Computed values

Compound, Case, Theory, Remark, Transition level above valence band of GaN (+3/+2) [eV], Transition level above valence band of GaN (+2/+1) [eV]
N-vacancy defect near the interface between SiO₂ and GaN(11̄00), "GaN side of interface 2, depth 6.2 Å, 4 Ga first neighbours", HISS, one site in one model; a metastable level in HSE06; the same calculation in HSE06 missed its lab check, 0.74, 0.73